Computed values

| Compound | Case | Functional | Remark | Intrinsic-atomic-orbital (IAO) charge of Ge (ground state) [e] |
|---|---|---|---|---|
| (001)Ge/GeO2 structure | Ge atom (bonded to 3 Ge at 2.49 to 2.58 Å; 0.0 Å from the defect's centre; 1.4 Å into the Ge from the interface) at a Ge dangling bond (backed by three Ge) (charge 0; spin moment 1 μB; 1.4 Å into the Ge from the interface) in a stack | hybrid DFT (HSE06) | one small model of the interface | 0.12 |